Calculated properties

At the r2SCAN ΔSCF level, the yttrium–hydrogen complex (Y(Hf)–H(i)) in ordered Hf0.5Zr0.5O2 (space group Pc) (polar orthorhombic phase, Hf and Zr in alternate (001) planes, charge -2, atom: Hf with 7 O at 2.08 to 2.37 Å and 1 H at 2.09 Å, 2.1 Å from the defect) (remark: such values missed their lab check, which had only other elements; the frozen core may make Hf's shifts 10 to 20% too large) shows a binding-energy shift of the Hf 4f photoemission peak from its position in the defect-free material of -0.31 eV, an initial-state Hf 4f binding-energy shift with respect to the pristine crystal of -0.18 eV and a final-state contribution to the Hf 4f core-level shift relative to the perfect crystal of -0.13 eV.